Calculated properties

## Mn3Bi4O6F6 [I-43m, #217]
PBE+U results
cell volume per atom: 17 A^3/atom